transition-state theory on rev-vdW-DF2//r²SCAN+rVV10 run on methylated a-SiO₂ (SiOCH model) with 2.8 Si-CH₃ and 1.4 OH per nm², trichloro(propyl)silane adsorbed, 1.45 nm² periodic slab, gas held at 10 Pa (remark: not checked against measurements; one patch of a glass that a learned potential made; the slab may have a lower form) finished: log10(θ) at adsorption-desorption equilibrium for the intact molecule, 250 °C, reactions ignored = -8.2